First-principles data

Task: estimate the MACE-MPA-0 (machine-learned potential) result for magnesium nickel oxide (Mg3NiO4) (Pm-3m, no. 221) (remark: not the ground state).
Answer: volume 9.6 Å³ per atom

Q: What does PET-OMat-S (machine-learned potential) give for GaBNAs (P3m1)?
A: The volume is 13.2 Å³ per atom.